Computed values

Calculations on CoNi7 in Fm-3m, cubic with r2SCAN+rVV10 yield a computed electronic band gap of 0.0 eV.

With r2SCAN, we obtain for Au3Cu3P2S8 in P1, triclinic a computed electronic band gap of 1.6 eV.

With HSE12s+SOC, we obtain for HfZr3Sb2P2 in P3m1 (-1.5% biaxial strain in the (10-10) plane, other dimensions held) a computed electronic band gap of 0.0 eV.

Calculations on MnFeGe in P63/mmc (at 3 GPa) with OFR2 yield a computed electronic band gap of 0.0 eV.

In experiments on Cr (Im-3m), the band gap is 0 eV (bcc, a metal, no gap). With OFR2, we obtain for alpha-Cr a computed electronic band gap of 0.0 eV.

Calculations on C20H28Se4 in P-1, triclinic (lattice parameters set to C20H28S4 values) with HSE06+D3 yield a computed electronic band gap of 1.8 eV.

Calculations on beta-acetonitrile (C2H3N) in Cmc21 (at 2 GPa) with LDA yield a computed electronic band gap of 6.1 eV.

Calculations on MnCr2SnO6 in R3, rhombohedral with SCAN0 yield a computed electronic band gap of 4.4 eV.

Calculations on ordered CdS0.5Se0.5 in P4/nmm, tetragonal with r2SCAN+rVV10 yield a computed electronic band gap of 0.2 eV.

With HSE06+D3, we obtain for CI4 in I-42m, tetragonal a computed electronic band gap of 2.2 eV.

Calculations on Cu2ZnO4 in Fd-3m, cubic with v2-sregTM yield a computed electronic band gap of 0.0 eV.

Calculations on Cu4Hg2SiGeS4Se4 in P1 with N12-SX yield a computed electronic band gap of 1.1 eV.

Measurements on ZnS (zincblende, F-43m) find a band gap of 3.8 eV (direct). Calculations on ZnS in P63mc with HSE06 yield a computed electronic band gap of 3.3 eV.

With LAK, we obtain for Al2SSeTe in Cm, monoclinic (lattice parameters set to Ga2SSeTe values) a computed electronic band gap of 1.9 eV.

When AlAs (zincblende, F-43m) is measured, the band gap is 2.15 eV (300 K, indirect). With PBE0, we obtain for SC16 AlAs a computed electronic band gap of 1.7 eV.

With r2SCAN, we obtain for IrCo2AgAl4 in C2/m, monoclinic (R-3m ordering) a computed electronic band gap of 0.0 eV.